When the point defect Al_S in indium monosulfide (Pnnm, orthorhombic) (1 of 16 replaced) is calculated with r2SCAN meta-GGA, the lattice parameter a is 3.956 Å, the length of lattice vector b is 11.61 Å, the cell parameter along the c axis is 3.954 Å, the mean distance between the dopant and its 3 nearest neighbours is 2.709 Å and the atomic volume change ΔΩ/Ω_0 is -8.581 %.
When a film with its surfaces parallel to the (112̄0) planes of Fe₆Co (parent-cubic {321} orientation, with a thickness of about 10 Å) is calculated with GGA-PBEsol, the lattice parameter a is 2.422 Å, the length of lattice vector b is 6.093 Å, the mean NN distance is 2.380 Å and the separation of the outermost nuclei along the surface normal is 9.529 Å.